Simulation summary

When titanium at a substitutional site in Mo (1 out of 32) is calculated with r2SCAN meta-GGA, the density of states within about 0.4 eV of the Fermi level is 0.570 states/eV per atom.
When Cr substituting for Ta in Ta2N in P-31m (1 in 18) is calculated with r2SCAN+rVV10, the density of states within about 0.4 eV of the Fermi level is 0.372 states/eV per atom, the spin polarisation near the Fermi level is 15.34 %, the net spin moment of the cell is 2.185 μB and the largest spin moment on one atom is 2.236 μB.